wurtzite-stannite Cu2ZnSiSe4, conduction-band electrons; HSE06+SOC; highest power factor over relaxation time (300 K): 3.3 ×10¹⁰ W/(m K² s); highest power factor over relaxation time (600 K): 14 ×10¹⁰ W/(m K² s); highest power factor over relaxation time (900 K): 28 ×10¹⁰ W/(m K² s)